Calculated properties

O vacancy in the near-interface region of SiO2 on strained Si0.5Ge0.5(001) (matched to Si), 0.7 Å from interface 2 in a-SiO2, coordinated by 2 Si
functional: HSE06
remark: one site in one model; the carrier is trapped on other atoms nearby; this method missed its lab check
isotropic HFCC (73Ge) of the atom with the largest spin population, charge state -1: -74.2 MHz

H_i near the pseudomorphic Si0.5Ge0.5/Si(001) interface, distance from interface 1 8.1 Å into Si0.5Ge0.5, charge +1 structure bonded to 1 Ge + 1 Si, charge -1 structure bonded to 1 Si
functional: HSE06
remark: one site in one model; this method missed its lab check
isotropic HFCC (73Ge) of the atom with the largest spin population, charge state 0: -95.3 MHz

a Ge dangling bond (backed by three Ge) with N in place of the Ge near the interface of Al2O3 on Ge(001), 0.3 Å into the Ge from interface 1, the upper (001) face of Ge against Al2O3
functional: HSE06
remark: one site in one model; this method missed its lab check
isotropic HFCC (73Ge) of the atom with the largest spin population, charge state +1: -49.0 MHz